The etch step (*O)2SiF2 + F(g) → (*O)SiF3 + *O• (F• breaking the Si-O back bond, from the Si side; once the site has reacted with 1 HF) on α-cristobalite SiO₂(101) with an F coverage of 4.9 nm⁻² (1.63 nm² surface cell) was studied in r2SCAN+rVV10 (remark: a structure isn't fully relaxed), where its zero-point correction to the apparent activation barrier, measured from the separated reactants equals 0.01 eV.